Calculated properties

Compound  Symmetry  Method  Lowest zone-centre optical mode frequency [cm^-1]
NiTa2O6  Pbcn  r2SCAN  28